At the r2SCAN level, Sb substituting for Se (site 7 of 7) in a sheet of Sn4SSe7 (1 in 21) shows a work function φ of 5.94 eV.
At the PET-OMat-S (machine-learned potential) level, Fe3Pt2 (I4/mmm) shows a formation energy from the elements of -0.15 eV/atom.
According to optPBE-vdW, Ca2LuSbO6 (R-3) (remark: doubtful: it includes the strain energy of another functional's geometry) has a formation energy from the elements of -2.90 eV/atom.
According to r2SCAN, H substituting for O (site 3 of 9) in Cu3Mo2O9 (P-1) (1 in 18) has a unit-cell edge length a of 7.043 angstrom, a unit-cell edge length b of 7.844 angstrom, a unit-cell edge length c of 7.945 angstrom, a mean distance between the dopant and its 2 nearest neighbours of 1.722 angstrom and a volumetric strain based on volume per atom of -2.666 %.
According to HSE06, the (311) surface of NbRh3 (Pm-3m) (3.5 Å film) (remark: doubtful: it includes the strain energy of another functional's geometry) has an E_surf of 2.87 J m-2.
At the r2SCAN level, a CrS3Th(100) slab (Pnma) (3.5 Å thick layer) (remark: not the ground state) shows an EA of 4.01 eV.
According to r2SCAN, NbPd2Si2W (P2_1/m) has a near-Fermi-level density of states (DOS, window half-width ≈ 0.4 eV) of 0.437 states/eV per atom.
At the r2SCAN level, an In4Pt(101) slab (P4/nbm) (4.3 Å thick layer) (remark: doubtful: it includes the strain energy of another functional's geometry) shows an E_surf of 0.63 J m-2.
According to PBEsol, the neutral platinum vacancy (VPt) (12-fold site) in CaPPt3 (C2/m) (30 atoms/cell) has a near-Fermi-level density of states (DOS, window half-width ≈ 0.4 eV) of 0.365 states/eV per atom.
According to PBEsol, a NiSiTh(110) slab (I4_1md) (7.1 Å thick layer) has a work function φ of 3.64 eV.
At the HSE06+D3(BJ) level, a nanosheet of OSbSe (C2) (3-layer slab) shows a calculated E_gap of 1.99 eV.
According to PBEsol, an Al2AsIn3Sb4(100) slab (C2) (14.9 Å thick layer) has an E_vac − E_VBM of 4.88 eV.
At the LDA level, Ge3Ir4Pb (Pm) (remark: doubtful: it includes the strain energy of another functional's geometry) shows a formation energy from the elements of -0.04 eV/atom.
According to r²SCAN-L, the neutral phosphorus vacancy (VP) (site 3 of 3) in Mg5P8 (C2/m) (26 atoms/cell) has a calculated width of the largest electronic gap close to E_F of 0.980 eV and a calculated HOMO-LUMO gap of 0.000 eV.
At the PBEsol level, a (100) surface slab of BiLa2Rh2 (ca. 8 Å thick, in the ordered crystal's own setting, outermost La sites occupied by Pr) shows a near-Fermi-level density of states (DOS, window half-width ≈ 0.2 eV) of 1.813 states/eV per atom, a spin polarisation near the Fermi level of 73.76 % and a maximum atom-resolved spin moment of 1.973 μ_B.
According to GAM, a neutral N-on-C antisite in Zr7C2N5 (C2/m) (42-atom cell) has a near-Fermi-level density of states (DOS, window half-width ≈ 0.4 eV) of 0.298 states/eV per atom.
According to LDA, a sheet of MgV2O2F8 (C2/m) (2 layers) has an EA of 6.59 eV.
At the PBEsol level, a fluorine-on-oxygen substitution (FO) (next to 3 Ca and 3 Cd) in Ca2CdO3 (P-3m1) (1/12 substitution) shows a power reflection coefficient at 589 nm of 13.13 %, a refractive index at a wavelength of 589 nm of 2.135, an extinction coefficient κ (λ = 589 nm) of 0.052, a refractive index at a wavelength of 193 nm of 2.138 and an extinction coefficient κ (λ = 193 nm) of 0.972.
At the PBEsol level, a (110) film of BeGeN2 (about 7 Å thick (on the ordered crystal's own axes), with Ca for the outermost Be) shows an EA of 1.86 eV.
At the r2SCAN level, a strontium-on-barium substitution (SrBa) (12-fold site) in Ba3Cu2Mg2Sb4 (P-3m1) (1/12 substitution) shows a unit-cell edge length a of 4.675 angstrom, a unit-cell edge length c of 17.67 angstrom, a mean distance between the dopant and its 12 nearest neighbours of 3.542 angstrom and a volumetric strain based on volume per atom of -0.715 %.
According to HSE06, neutral antisite germanium on the silicon sublattice (GeSi) (next to 2 C) in C3GeSi4 (Pmc2_1) (relative to the pure elements, supercell of 32 atoms) (remark: doubtful: it includes the strain energy of another functional's geometry) has an energy of formation of 0.63 eV.
At the PET-OMat-S (machine-learned potential) level, an AlHfNi(10-10) slab (P-62m) (11.8 Å thick layer) shows an E_surf of 2.08 J m-2.
According to HSE12s, FeMn2NiPd7Pt (Cm) (remark: doubtful: it includes the strain energy of another functional's geometry) has a mixing enthalpy with respect to Cm Mn2FePtNi8 and Cm Mn2FePtPd8 of -63.93 meV per atom.
According to PBEsol, neutral antisite tin on the germanium sublattice (SnGe) in C2GeSi2Sn (P1) (24 atoms/cell) has a near-Fermi-level density of states (DOS, window half-width ≈ 0.4 eV) of 0.156 states/eV per atom.
According to r²SCAN+rVV10, a silicon-on-phosphorus substitution (SiP) in Mg3O14P2Pb3Te (P321) (1/4 substitution) has a calculated width of the largest electronic gap close to E_F of 3.900 eV and a calculated HOMO-LUMO gap of 0.000 eV. Measurements on undoped Mg3O14P2Pb3Te (trigonal, P321) find a band gap of 4.96 eV.
At the r²SCAN+D3(BJ) level, InSb2S4F (C2/m) shows a unit-cell edge length a of 19.76 angstrom, a unit-cell edge length b of 3.770 angstrom, a unit-cell edge length c of 10.91 angstrom, a density of 4.633 g/cm³, an average nearest-neighbour interatomic distance of 2.443 angstrom and an interaxial angle β in the conventional cell of 116.9 degrees.
At the HISS level, an Al3As5BIn(11-20) slab (R3m) (3.9 Å thick layer) shows an EA of 3.62 eV.
According to optPBE-vdW, a HfN5Ti2V2(110) slab (I4/mmm) (8.5 Å thick layer) has a near-Fermi-level density of states (DOS, window half-width ≈ 0.2 eV) of 0.598 states/eV per atom.
According to PBEsol+SOC, a full-Heusler AlCo2Mn(110) slab (6.0 Å thick layer) has a magnetic moment per atom of 1.10 μB/atom.
According to HSEsol, NbSnTa (I4mm) has a near-Fermi-level density of states (DOS, window half-width ≈ 0.2 eV) of 0.326 states/eV per atom and a Fermi-surface average of v_F of 5.862 10⁵ m/s.
According to r2SCAN, the neutral titanium vacancy (VTi) in Al2C5Hf2Ti2 (R-3m) (33 atoms/cell) has a mean outward relaxation of the nearest neighbours around the defect of 0.172 angstrom and a maximum change in position of a host atom of 0.186 angstrom.
At the HSE12 level, monoclinic HfO2 (P21/c) shows a calculated E_gap of 6.13 eV. As measured, it has a band gap of 5.7 eV (monoclinic).